Within PBE0@PBE, Pb₃Ge₃WO₁₂ (space group R3, rhombohedral) ((0001) in-plane biaxial strain of -2%) is found to have a calculated band gap of 5.52 eV.

Within HSE06, SiGe3 (space group P3m1) is found to have a calculated band gap of 0.53 eV.